Simulation summary

beta-gallium(III) oxide (C2/m), complex formed by Li at the Ga position and S at the O position, charge +1, spin 1/2, on the Ga site with 4 O at a mean 1.84 Å and the O site with 3 Ga at a mean 1.91 Å, about C1 symmetry, nucleus: O with 3 Ga at 1.84 to 1.97 Å, 2.78 Å from the atom with the most spin by HSE06 (remark: this charge is never the stable one) -> isotropic ¹⁷O hyperfine coupling a -34.1 MHz, axial ¹⁷O hyperfine coupling b (A∥ = a + 2b) -12.5 MHz, quadrupole coupling eQVzz/h of ¹⁷O 4.21 MHz, field-gradient asymmetry η 0.62, net spin on the atom (in its Voronoi cell) 0.077 electrons, net s spin on the atom (in its PAW sphere) 0.004 electrons
HZO (P2_1), interstitial Li, ordered alloy by r²SCAN -> distance from the Li atom to its nearest neighbour, O (charge 0) 1.79 Å
Si(100)-(2×1):H with one H bonded to each Si of every dimer, band of the symmetric C-H stretch of CH3 bonded to C (6 modes per cell) at the reacting site after the step Si-H* + Mo(NtBu)2(NMe2)2 → Si-Mo(NtBu)2(NMe2)* + HNMe2, simulation cell of 1.2 nm² by GGA-PBEsol (remark: not checked against measurements; the product may have lower forms) -> infrared intensity (per cell, field normal to the surface) 32 km/mol
splitting of surface-bound N2O into surface-bound NO and N on the iridium (111) surface already carrying 1.9 cyclopentadienyl ligands per square nanometer, A = 1.61 nm² by optB88-vdW//rev-vdW-DF2 (remark: the same calculation in rev-vdW-DF2 missed its lab check on clean surfaces' barriers; the layer has a lower arrangement that the search missed; the barrier may be too high, as the path starts above the reactants' lowest state; counts from the reactant's rearranged layer; the top may be too high, as its layer is in a higher form than the reactant's; the clean surface's cell may differ in width) -> energy of the transition state less that on the clean surface, both relative to the gas 0.04 eV